Task: estimate the rev-vdW-DF2 result for the band of the in-plane vibration of H bonded to three Ru (the lower in wavenumber of 2 such; one mode per cell) at the reacting site after the step Pt(MeCp)Me3 → C9H15Pt* + H* (Pt(MeCp)Me3 dissociates at a C-H bond of the ring's methyl) on Ru(0001) covered by a quarter monolayer of hcp-hollow O in a (2×2) structure (1.0 nm² cell) (remark: such values missed their lab check in r2SCAN+rVV10; the product may have lower forms).
Answer: harmonic wavenumber 701 cm-1

Q: What does r2SCAN+rVV10 give for the band of the bend of CH bonded to two C and Co (mixed with the bend of CH bonded to two C; the highest in wavenumber of 3 such; 2 modes per cell) at the reacting site after the step aniline → NHPh* + H* (aniline dissociates at a bond to H) on bare Co(0001) surface (0.8 nm² cell) (remark: such values missed their lab check in r2SCAN+rVV10; the product may have lower forms)?
A: The harmonic wavenumber (intensity-weighted mean) is 1399 cm-1 and the harmonic wavenumber with D in place of H is 1266 cm-1.

Q: What does r2SCAN+rVV10 give for the band of the rock of CH3 bonded to Al and Ir (the lower in wavenumber of 2 such; one mode per cell) at the reacting site before the step Cl* + AlMe2* → AlMe2Cl (earlier: AlMe2Cl monomer dissociates at its bond to Cl) on bare Ir(111) surface (1.0 nm² cell) (remark: such values missed their lab check in r2SCAN+rVV10)?
A: The harmonic wavenumber is 702 cm-1 and the harmonic wavenumber with D in place of H is 528 cm-1.

Task: estimate the r2SCAN+rVV10 result for a gain peak (mostly the Si-O stretch of O bonded to Hf and Si) in the infrared difference spectrum (after less before, reacting groups only, field normal to the surface, 20 cm-1 line width) of the step Hf-O-H* + Zr(NMe2)4 → Hf-O-Zr(NMe2)3* + HNMe2 (earlier: HfCl4 binds at O-H and loses Cl as HCl, then H2O replaces the grafted group's Cl with OH, releasing HCl (three times)) on OH-terminated α-cristobalite SiO₂(101) with 4.9 single Si-OH groups per nm² (1.6 nm² cell) (remark: such values missed their lab check in r2SCAN+rVV10; the product may have lower forms).
Answer: harmonic wavenumber 1037 cm-1

Q: What does RPBE at r2SCAN's lattice give for Si on As's site next to Te on As's site in zinc-blende GaAs (F-43m) (charge 0, Cs symmetry, local vibrational mode: the 3rd highest of 3, mainly a stretch of Ga-Si)?
A: The harmonic wavenumber (64-site cell, one k-point) is 379 cm-1.

Q: What does rev-vdW-DF2 give for the band of the antisymmetric deformation of CH3 bonded to C (the lower in wavenumber of 2 such; one mode per cell) at the reacting site after the step ZnEt2 → ZnEt* + Et* on bare Mo(110) surface (1.1 nm² cell) (remark: such values missed their lab check in r2SCAN+rVV10; the product may have lower forms)?
A: The harmonic wavenumber is 1298 cm-1.

Task: estimate the DFT (r2SCAN) result for B on Mg's site next to Sc on Mg's site in MgO (Fm-3m) (charge +2, Cs symmetry, local vibrational mode: the highest of 4) (remark: its lab check passed, but had no case like this).
Answer: harmonic wavenumber 1151 cm-1 and harmonic wavenumber (¹⁰B in place of ¹¹B at the defect's B) 1193 cm-1

Task: estimate the rev-vdW-DF2 result for the band of the rock of CH3 bonded to N (the 2nd highest in wavenumber of 3 such; one mode per cell) at the reacting site after the step N-Hf(NH2)(NMe2)2* + NH3 → N-Hf(NH2)2(NMe2)* + HNMe2 (earlier: Hf(NMe2)4 binds at N-H and loses NMe2 as HNMe2, then NH3 replaces the grafted group's NMe2 with NH2, releasing HNMe2) on β-Si₃N₄(0001) functionalized with NH₂ at 6.0/nm² and NH at 6.0/nm² (1.5 nm² cell) (remark: such values missed their lab check in r2SCAN+rVV10; the product may have lower forms).
Answer: harmonic wavenumber 1113 cm-1

Task: estimate the rev-vdW-DF2 result for the band of the C-C stretch of CH3 bonded to C (mixed with the O-C stretch of CH bonded to two C and O; the lower in wavenumber of 2 such; one mode per cell) at the reacting site after the step O-AlMe(OiPr)* + H2O → O-Al(OH)(OiPr)* + CH4 (earlier: AlMe2(OiPr) monomer binds at O-H and loses Me as CH4) on amorphous InGaZnO₄ surface model (OH coverage = 6.9 nm⁻²) (1.2 nm² cell) (remark: such values missed their lab check in r2SCAN+rVV10; one small patch, and a learned potential made the glass; the product may have lower forms).
Answer: harmonic wavenumber 816 cm-1

Task: estimate the DFT (r2SCAN) result for interstitial N complexed with B replacing Al in wurtzite aluminium nitride (charge +2, Cs symmetry, local vibrational mode: the 4th highest of 5) (remark: may lie within the host's longitudinal optical band).
Answer: harmonic wavenumber 919 cm-1

Task: estimate the HSE06 at r2SCAN's lattice result for a P vacancy defect complexed with Si replacing In in cubic indium monophosphide (F-43m) (charge 0, Cs symmetry, local vibrational mode: the highest of 6).
Answer: harmonic wavenumber (64-site cell, one k-point) 378 cm-1

Task: estimate the RPBE at r2SCAN's lattice result for Be on Ga's site next to Cl on O's site in β-Ga2O3 (C2/m) (charge +2, at a 4-fold site of Ga and a 3-fold site of O, C1 symmetry, local vibrational mode: the 2nd highest of 2) (remark: its lab check passed, but had no case like this; the ground state's spin is unsure; may lie within the host's longitudinal optical band).
Answer: harmonic wavenumber 864 cm-1